First-principles data

ordered Zn0.5Cd0.5SiO3 [Cm, No. 8], +0.75% biaxial strain in the (010) plane by PBEsol => longest Zn–X distance (X = first-shell neighbor) 1.990 Å, strain along the (010) plane normal -0.461 %
WMoS3Te [P3m1], +1.5% biaxial strain in the (0001) plane by PBE+D3(BJ) => E_strain 6.102 meV/atom, mean biaxial stress (tension positive) 3.431 GPa
Li2O6SnTe [R3, No. 146] by PBE => electron effective mass 0.48 m₀
Bi2MnS4 [R-3m, No. 166] by rev-vdW-DF2 => calculated density 6.096 g/cc, mean nearest-neighbor separation 2.675 Å, lattice parameter a 3.918 Å, c-axis length 36.95 Å, average S-site bond length (3 nearest neighbors) 2.668 Å